{"formula": "MgNi8Zn11Ge4 (001)", "sg": "Imm2", "xc": "RPBE", "remark": "on the Ni2Zn side of (001), C next to Ni, O to Mg and Ni", "CO2 dissociation TS energy (RPBE) [eV]": 0.46}